Computed values

When ordered Hg0.5Zn0.5Se0.5S0.5 (space group Cc) is calculated with MS-B86bl (remark: doubtful: it includes the strain energy of another functional's geometry), the formation energy referenced to the I-42d phases of HgZnS2 and HgZnSe2 is 4.006 meV atom⁻¹.